Simulation summary

Formula  Symmetry  System  Theory  Remark  Result
alpha-Al$_{2}$O$_{3}$  -  Sb incorporated on the Al sublattice, spin-polarized, total moment 1 μB at charge state -3 and 0 μB at charge state -4, not the lowest-energy structure but a metastable one at charge state -3  DD-r2SCAN  one charge is never the lowest (negative U); an unsure charge correction; such values missed their lab check  Franck–Condon relaxation energy in charge state -3 after a vertical transition from charge state -4 1.47 eV; Huang–Rhys factor for lattice relaxation after the charge-state change -4 → -3, evaluated in charge state -3 41; energy of the effective phonon mode at charge -3, 1D configuration coordinate for the -3/-4 transition 29 meV; Franck–Condon relaxation energy in charge state -4 after a vertical transition from charge state -3 1.55 eV; Huang–Rhys factor for lattice relaxation after the charge-state change -3 → -4, evaluated in charge state -4 43; energy of the effective phonon mode at charge -4, 1D configuration coordinate for the -3/-4 transition 29 meV
unsupported 6-cation-layer ZrO$_{2}$ (010) slab cleaved from the monoclinic P21/c phase  -  oxygen replaced with nitrogen on both faces, 1 × (3 out, 2 in) per face per 27 Å² cell  r2SCAN+rVV10  the same calculation in HSE06 missed its lab check; the k-mesh can miss a band edge  IE from the bulk valence band edge (two-face mean) 8.08 eV
gas-phase dissociative ionization e⁻ + SnMe2I → SnMeI + CH3⁺ + 2 e⁻  -  -  ωB97M-V//ωB97X-D3(BJ)  not checked against measurements  reaction threshold energy from thermochemistry at 0 K 11.15 eV
hydrogenated amorphous silicon carbonitride (SiCN:H) with 39% H (modelled as Si36N22C28H54)  -  one Kr atom, at one cell's lowest site, centred 2.17 Å from the nearest atom of the undisturbed glass, closest contact Kr to H 2.80 Å  rev-vdW-DF2 on r2SCAN+rVV10 geometries  not checked against measurements; the glass is a bond-switching model  insertion energy (from the gas phase, negative when bound) -0.11 eV
O_i in amorphous InGaZnO$_{4}$ with a low mass density of 5.24 g/cm³  -  site hosting a peroxide anion at net defect charge 0, cation–O distances 1.89 Å (Ga) and 2.11 Å (Zn) for one atom, 1.93 Å (Ga) and 2.18 Å (Zn) for the other  HISS  a learned potential made the glass; not checked against measurements, and a related check on crystals missed; one site in one model  (0/2−) defect level below the bottom of the conduction band 1.47 eV; (0/2−) defect level above the top of the valence band 1.91 eV
transition state in the aqueous cleavage of the Ge-Te bond of GeH2(OH)-TeGeH3 (a cluster model of GeTe) by H3PO4  -  3 further explicit waters, etchant at 1 mol/L, direct path with no adduct; at this point: Ge-O forms and Ge-Te breaks  B3LYP-D4/C-PCM  the vibrations don't confirm a saddle  Ge–Te(leaving group) distance 3.758 angstrom; imaginary frequency magnitude 28 cm^-1; germanium–oxygen separation along the forming bond 1.856 angstrom; angle between the forming bond and the leaving-group bond 163 degrees
one K atom on free-standing graphene with a six-atom hole (one ring) whose 6 rim atoms each carry one H  -  -  rev-vdW-DF2 on r2SCAN+rVV10 geometries  not checked against measurements  out-of-plane migration barrier through the layer from the landing site 1.75 eV
the gas-phase dissociation InI2⁺ → InI⁺ + I  -  -  ωB97M-V//ωB97X-D3(BJ)  not checked against measurements  0 K dissociation energy 2.29 eV
Ge(100)-2×1 with the dangling bond of every dimer atom saturated by one H  -  etch step (*Ge)2(*GeH)GeH + NH3(g) → (*Ge)2GeH(NH2) + *GeH2 (NH3 breaking the Ge-Ge dimer bond), 1.28 nm² supercell  RPBE//r2SCAN+rVV10  r2SCAN+rVV10 missed its lab check on barriers  reaction barrier measured from the adsorbed initial state 1.03 eV; TS energy relative to isolated reactants 1.11 eV; reverse activation barrier 0.32 eV; overall activation energy (maximum energy increase from any state to any subsequent state) 1.11 eV
InAl7N8  Cm  Ni on In's site, an ordered alloy  HSE06  this method missed its lab check on levels  ZPL (h⁺ capture at q = -1) 2.28 eV; E$_{rel}$ (h⁺ capture at q = -1) 0.63 eV; avg. phonon energy (h⁺ capture at q = -1) 83 meV; lower-bound estimate of the Huang–Rhys parameter S for hole trapping in charge state -1 7.6; classical nonradiative hole-trapping barrier (defect charge -1 before capture) 1.09 eV; peak photon energy emitted if hole capture by the -1 charge state is radiative 1.65 eV
the gas-phase dissociative electron attachment e⁻ + Ti(O)H2 → Ti(O)H + H⁻  -  -  ωB97M-V//ωB97X-D3(BJ)  not checked against measurements  reaction threshold energy from thermochemistry at 0 K 1.81 eV
the reaction SiCl2N(CH3)2* → SiClN(CH3)2* + Cl* on Ru/Si-terminated CsCl-type RuSi(110)  -  -  r2SCAN+rVV10//rev-vdW-DF2  not checked against measurements  energy of reaction with all species adsorbed separately 0.32 eV
Re  P6$_{3}$/mmc  H interstitial migration, ∥ (001) plane, direction of lowest diffusivity, no quantum tunneling  r2SCAN + harmonic transition-state theory  this method missed its lab check on activation energies  log10 of the diffusion coefficient in m²/s at 100 °C -16.9; log10 of the diffusion coefficient in m²/s at 400 °C -12.1; log10 of the diffusion coefficient in m²/s at 800 °C -9.9; apparent activation energy of the diffusion coefficient at 400 °C 0.79 eV; log₁₀ of the diffusivity prefactor in m²/s at 400 °C -6.1
the reaction WOI* → WI* + O* on W(110)  -  -  rev-vdW-DF2  -  transition-state W–O bond length for the bond being broken 2.55 angstrom; ν$_{imag}$ of the transition state (magnitude, slab frozen) 38 cm^-1; q$_{ads}$(TS), net Bader charge -1.33 e; zero-point vibrational energy correction to the forward reaction barrier -0.02 eV
Hg$_{2}$Pt  P4/mmm  r2SCAN-relaxed structure  r2SCAN with spin–orbit coupling  the lattice has imaginary phonons at 295 K in one or more functionals  G/A (ballistic) across (001) 0.509 ×10¹⁵ S/m²; G/A (ballistic) across (100) 0.533 ×10¹⁵ S/m²; G/A (ballistic) across (110) 0.657 ×10¹⁵ S/m²; G/A (ballistic) across (101) 0.488 ×10¹⁵ S/m²; G/A (ballistic) across (111) 0.485 ×10¹⁵ S/m²
bare Cu(111) slab  -  bis(ethylcyclopentadienyl)ruthenium adsorbed on a full inhibitor layer of methanesulfonic acid (bound by MeSO3H → CH3SO3* + ½ H2; 5.4 per nm²), 1.48 nm² surface unit cell  optB88-vdW//r2SCAN+rVV10  not checked against measurements; the reference layer relaxed to a lower form  adsorption energy for molecular (undissociated) adsorption, negative if favorable -0.84 eV